Simulation summary

SrCaMgP2, (110) film, about 8 Å thick (on the ordered crystal's own axes), with Cd for the outermost Ca; DFT-HSE06; electron affinity χ: 2.6 eV
CoIn₂ (101) surface in I4/mcm, t_film = 4.2 Å; DFT-HSE06; electron affinity χ: 3.8 eV
BaCuSb (112̄0) surface in P6₃/mmc, t_film = 9.1 Å; DFT-HSE06; electron affinity χ: 2.3 eV
ScBi2SbTe6 in Pm, sheet, 2 layers; r2SCAN+D3(BJ) (remark: doubtful); electron affinity χ: 4.8 eV
LaSeO₃F (100) surface in P1̄, t_film = 9.2 Å; r2SCAN+D3(BJ)-ATM; electron affinity χ: 2.4 eV
ZrSn₃Se₈ in P2/m, 2D slab, 2-layer slab; r2SCAN+D3(BJ); electron affinity χ: 5.8 eV
GeSbSe in C2/m, 2D slab, 2-layer slab; vdW-DF3-opt1; electron affinity χ: 4.5 eV
In4NP3, (11-20) film, about 10 Å thick, with As for the outermost P; DFT-HSE06; electron affinity χ: 4.2 eV
ordered Hf₀.₅Ti₀.₅S₂ (100) surface in P2₁, t_film = 17.4 Å; DFT-PBEsol; electron affinity χ: 5.6 eV
PbSn₂S₂Se (100) surface in Cmc2₁, t_film = 11.3 Å; DFT-r2SCAN; electron affinity χ: 3.5 eV
ZrP₂O₇ (001) surface in Pnnm, t_film = 8.2 Å; DFT-PBEsol; electron affinity χ: 5.4 eV
SrAlSiH, (112̄0) surface slab, thickness ≈ 8 Å, Cl substituted for the outermost H; DFT-HSE06; electron affinity χ: 3.5 eV
AuAlClBr₃, selenium substituting for bromine (site 2 of 3) in a sheet, on 1 of 18 sublattice sites; HSEsol (remark: doubtful); electron affinity χ: 5.8 eV
Mg2CdZn2Te5 in I-4m2, (100) surface, 8.9 Å film; DFT-HSE06; electron affinity χ: 3.3 eV
Cs2SiH6 in Fm-3m, (110) surface, 8.9 Å film; DFT-HSE06; electron affinity χ: 1.7 eV
Ra₂LaOsO₆ (110) surface in Fm3̄m, t_film = 12.2 Å; DFT-HSE06 (remark: not the ground state); electron affinity χ: 2.7 eV
Sr₂ZnNBi (010) surface in P2₁/m, t_film = 6.3 Å; DFT-r2SCAN (remark: doubtful); electron affinity χ: 2.8 eV
ScTlGeCl₆ (112̄0) surface in P312, t_film = 6.7 Å; DFT-PBEsol; electron affinity χ: 3.6 eV
K₄AgCl₅ (100) surface in I4, t_film = 9.5 Å; r2SCAN+D4; electron affinity χ: 1.8 eV
CaBi₂F₈ (100) surface in I4/mmm, t_film = 8.4 Å; DFT-PBEsol; electron affinity χ: 4.0 eV
vacancy-ordered double perovskite Rb₂HfCl₆ (111) surface in Fm3̄m, t_film = 11.7 Å; DFT-PBEsol; electron affinity χ: 2.8 eV
YScIn2N4 in I-4m2, (100) surface, 4.7 Å film; DFT-r2SCAN; electron affinity χ: 2.8 eV
ordered Ga₁.₅Al₀.₅NAs (010) surface in Cm, t_film = 8.9 Å; r2SCAN+SOC; electron affinity χ: 4.3 eV
LiC₂HO₂ (010) surface in P1̄, t_film = 4.7 Å; HSE12; electron affinity χ: 2.4 eV
ordered Cd₀.₆Hg₀.₄Te (100) surface in Imm2, t_film = 9.2 Å; DFT-r2SCAN; electron affinity χ: 4.0 eV
YSeF (101) surface in P4/nmm, t_film = 10.1 Å; DFT-PBEsol; electron affinity χ: 3.3 eV
Cu₂SnBr₆ in R3̄, 2D slab, 1L; r2SCAN+D3(BJ); electron affinity χ: 5.3 eV
ordered Mg₀.₄Zn₀.₆S₀.₂Se₀.₈ (112̄0) surface in R3m, t_film = 4.0 Å; DFT-r2SCAN; electron affinity χ: 3.2 eV
RbInP (010) surface in C2/m, t_film = 4.2 Å; DFT-PBEsol; electron affinity χ: 1.7 eV
MgCu₂SiS₂Se₂ (110) surface in Fmm2, t_film = 5.5 Å; DFT-PBEsol; electron affinity χ: 4.4 eV
LaNiO₆I (112̄0) surface in P312, t_film = 7.8 Å; DFT-r2SCAN; electron affinity χ: 5.1 eV
Ag2HgGeSe3Te in Cm, (010) surface, 8.4 Å film; HSE12; electron affinity χ: 4.2 eV